Computed values

Crystal; Space group; System; Method; Remark; Result
RbTi2Br9; P2/c, monoclinic; Br_i; r2SCAN+rVV10 with HSE06 band edges; -; "transition level ε(+/0) measured from the VBM 1.77 eV; transition level ε(+/0) measured down from the CBM 0.93 eV; transition level ε(0/-) measured from the VBM 2.00 eV; transition level ε(0/-) measured down from the CBM 0.69 eV"
Mg2Pt3O8; C2/m, monoclinic; V_Mg; HSE06 hybrid DFT; further charges may be stable; "transition level ε(-/2-) measured from the VBM 1.37 eV; transition level ε(-/2-) measured down from the CBM 1.67 eV"
LaTa3O9; C2/m, monoclinic; Ta_La; r2SCAN with HSE06 band edges; further charges may be stable; "transition level ε(2+/+) measured from the VBM 2.91 eV; transition level ε(2+/+) measured down from the CBM 0.88 eV"
HgCd2SeS2; Cmc21, orthorhombic; H_i; HSE06 hybrid DFT; -; "transition level ε(+/0) measured from the VBM 1.38 eV; transition level ε(+/0) measured down from the CBM 0.01 eV"
SnGeS3; P21/c, monoclinic; Al_Ge; r2SCAN+rVV10 with HSE06 band edges; further charges may be stable; "transition level ε(0/-) measured from the VBM 0.20 eV; transition level ε(0/-) measured down from the CBM 1.97 eV"
Ca2Mg(PO4)2·2H2O; P-1; Mg vacancy; r2SCAN with HSE06 band edges; further charges may be stable; "transition level ε(2+/+) measured from the VBM 0.42 eV; transition level ε(2+/+) measured down from the CBM 7.05 eV; transition level ε(-/2-) measured from the VBM 2.36 eV; transition level ε(-/2-) measured down from the CBM 5.11 eV"
SrCuSeF; P4/nmm, tetragonal; V_Cu; HSE06 hybrid DFT; -; "transition level ε(0/-) measured from the VBM 0.11 eV; transition level ε(0/-) measured down from the CBM 2.38 eV"
KCu2NbSe4; Ama2, orthorhombic; V_Se, site 4b at 0.25 0.29 0.49; HSE06 hybrid DFT; further charges may be stable; "transition level ε(+/0) measured from the VBM 0.97 eV; transition level ε(+/0) measured down from the CBM 1.24 eV"
CdZnSe2; Pmn21, orthorhombic; H_i; r2SCAN+rVV10 with HSE06 band edges; -; "transition level ε(+/-) measured from the VBM 1.32 eV; transition level ε(+/-) measured down from the CBM 0.52 eV"
Li8N2Se; I41md, tetragonal; H_i; r2SCAN with HSE06 band edges; -; "transition level ε(+/-) measured from the VBM 2.35 eV; transition level ε(+/-) measured down from the CBM 0.65 eV"
beta-CdP2; -; Ge_P, site 8b at 0.19 0.71 0.43; r2SCAN with HSE06 band edges; -; "transition level ε(+/0) measured from the VBM 0.31 eV; transition level ε(+/0) measured down from the CBM 1.83 eV; transition level ε(0/-) measured from the VBM 0.79 eV; transition level ε(0/-) measured down from the CBM 1.35 eV"
Rb3Ac2BiS6; C2/m, monoclinic; Zr_Ac; r2SCAN+rVV10 with HSE06 band edges; further charges may be stable; "transition level ε(+/0) measured from the VBM 2.95 eV; transition level ε(+/0) measured down from the CBM 0.81 eV; transition level ε(0/2-) measured from the VBM 2.99 eV; transition level ε(0/2-) measured down from the CBM 0.77 eV; transition level ε(2-/3-) measured from the VBM 3.20 eV; transition level ε(2-/3-) measured down from the CBM 0.56 eV"
PdSeO4; C2/c; C on O's site, site 8f at 0.02 0.23 0.08; HSE06 hybrid DFT; -; "transition level ε(+/0) measured from the VBM 0.72 eV; transition level ε(+/0) measured down from the CBM 2.58 eV"
cubic SrTiO3; -; N_O; r2SCAN with HSE06 band edges; The perfect crystal gains by a distortion that a defect or a carrier set off in another calculation, so it is probably unstable at 0 K, and these numbers are for the undistorted form; "transition level ε(3+/2+) measured from the VBM 1.09 eV; transition level ε(3+/2+) measured down from the CBM 2.25 eV"
HfTiO4; P2/c, monoclinic; Nb_Ti; HSE06 hybrid DFT; -; "transition level ε(+/0) measured from the VBM 3.77 eV; transition level ε(+/0) measured down from the CBM 1.06 eV"
SrMg2Bi2; P-3m1, trigonal; Li_Sr; DD-RSH-CAM; -; "transition level ε(0/-) measured from the VBM 0.02 eV; transition level ε(0/-) measured down from the CBM 1.25 eV"